r2SCAN+rVV10 run on Cu2MnHfS4 (No. 11) finished: heat of formation = -1.00 eV per atom
r2SCAN run on YPtGe (Imm2) finished: heat of formation = -1.21 eV per atom
r2SCAN run on BaCdSb2 (No. 131) finished: heat of formation = -0.63 eV per atom
r2SCAN+rVV10 run on Hg2GeBi4 (No. 6) finished: heat of formation = 0.04 eV per atom
r2SCAN run on Co3Ni (No. 139) finished: heat of formation = -0.01 eV per atom
r2SCAN+rVV10 run on InSn3Sb (C2/m) finished: heat of formation = -0.04 eV per atom
r2SCAN run on MnCo8Ir3B4 (No. 6) finished: heat of formation = -0.17 eV per atom
vdW-DF-cx run on Ac2NI3 (No. 12) finished: heat of formation = -1.57 eV per atom
r2SCAN run on Hf6N5 (No. 193) finished: heat of formation = -1.53 eV per atom
r2SCAN run on ordered MnSn0.5Ge0.5 (No. 191) finished: heat of formation = -0.03 eV per atom
r2SCAN run on GaGe2As (No. 31) finished: heat of formation = -0.19 eV per atom
r2SCAN run on TiIrCu2 (No. 62) finished: heat of formation = -0.39 eV per atom
r2SCAN run on Mn5ZrO8 (No. 20) finished: heat of formation = -2.29 eV per atom
r2SCAN+rVV10 run on Bi2IrSe5 (No. 12) finished: heat of formation = -0.28 eV per atom
r2SCAN run on Ba5Zr2P3 (No. 139) finished: heat of formation = -0.86 eV per atom
r2SCAN run on TbFeC (P42/mmc) finished: heat of formation = -0.29 eV per atom